First-principles data

Crystal	Symmetry	Case	Method	Formation energy [eV]
B3N2P	C222	Vac_N^{×} center (site 3 of 3), 24-atom supercell, elemental reference states	DFT (r2SCAN)	4.45